Simulation summary

Calculations on a (010) slab of orthorhombic Pt3PdGe2 (Pmc2_1) (15.2 Å film) with r²SCAN yield an average nearest-neighbour interatomic distance of 2.462 Å, a film thickness t from the outermost nuclear positions of 13.29 Å and a smallest interatomic separation of 2.395 Å. Calculations on a (001) slab of orthorhombic SnO2 (Pnma) (16.9 Å film) with HSE yield an average nearest-neighbour interatomic distance of 2.051 Å, a film thickness t from the outermost nuclear positions of 16.51 Å and a smallest interatomic separation of 1.947 Å. With r²SCAN, we obtain for a (001) slab of orthorhombic ZnAu8Hf2 (Immm) (6.3 Å film) an average nearest-neighbour interatomic distance of 2.720 Å, a film thickness t from the outermost nuclear positions of 4.782 Å and a smallest interatomic separation of 2.657 Å. Calculations on a film, in (110) orientation, of Fe5O8 (about 10 Å thick, with Se for the outermost O) with GGA-PBEsol yield an average nearest-neighbour interatomic distance of 1.910 Å, a vertical distance between the top and bottom atoms of 10.09 Å and a separation between a replacement atom and the closest atom in the rest of the thin film of 2.309 Å. With r²SCAN, we obtain for a (001) slab of monoclinic BiIrO4 (P2_1/c) (7.3 Å film) an average nearest-neighbour interatomic distance of 1.965 Å, a film thickness t from the outermost nuclear positions of 6.390 Å and a smallest interatomic separation of 1.842 Å. With r²SCAN, we obtain for a (010) slab of orthorhombic Ag2Au3Ba3 (Cmcm) (11.6 Å film) an average nearest-neighbour interatomic distance of 2.998 Å, a film thickness t from the outermost nuclear positions of 9.274 Å and a smallest interatomic separation of 2.770 Å. With r²SCAN, we obtain for the (11-20) surface of Zr3VIn2C2 (P3m1) (6.5 Å film) an average nearest-neighbour interatomic distance of 2.300 Å, a film thickness t from the outermost nuclear positions of 5.069 Å and a smallest interatomic separation of 1.903 Å. Calculations on a (001) slab of orthorhombic La3PSe2 (Immm) (12.8 Å film) with r²SCAN yield an average nearest-neighbour interatomic distance of 2.968 Å, a film thickness t from the outermost nuclear positions of 10.93 Å and a smallest interatomic separation of 2.855 Å.